Formula & System & Method & Remark & ΔE$_{seg}$ for the lowest-energy segregation site, bulk RhAl substitutional reference (negative = attractive) [eV] \\
\hline
Cu substituting for Rh at the Σ3 (112)[1-10] symmetric tilt grain boundary in CsCl-type RhAl & one solute atom per 0.87 nm² & r2SCAN & not checked against measurements & -0.75 \\